{"compound": "bcc gold", "system": "(311) slab, 6.4 Å thick", "method": "HSE06", "E_vac − EF [eV]": 5.08, "experiment": "Au (Fm-3m): work function 5.2 eV (polycrystal)"}
{"compound": "AgMo3", "space_group": "Cmmm", "system": "(010) slab, 6.5 Å thick", "method": "r2SCAN", "E_vac − EF [eV]": 4.60}
{"compound": "Pd4Si2Sr", "space_group": "P4_2/mnm", "system": "(001) slab, 3.8 Å thick", "method": "LDA", "E_vac − EF [eV]": 3.63}
{"compound": "Cu3Se2Tl", "system": "(100) thin film, ca. 14 Å thick, outermost selenium exchanged for tellurium", "method": "HSE12s", "remark": "doubtful: this k-mesh is coarse for a metal", "E_vac − EF [eV]": 3.93}
{"compound": "AgAl3", "space_group": "P4/nmm", "system": "(100) surface, 10.1 Å film", "method": "r2SCAN", "E_vac − EF [eV]": 4.21}
{"compound": "La2Pd2Pt", "space_group": "Immm", "system": "(001) slab, 12.1 Å thick", "method": "HSE12s+SOC", "E_vac − EF [eV]": 2.31}
{"compound": "PbFe2SnO6", "space_group": "Pmn21", "system": "(010) surface, 11.0 Å film", "method": "r2SCAN", "remark": "not the ground state; doubtful", "E_vac − EF [eV]": 4.41}
{"compound": "Heusler TiCo2Al", "space_group": "Fm-3m", "system": "(110) surface, 6.1 Å film", "method": "PBEsol", "E_vac − EF [eV]": 4.61}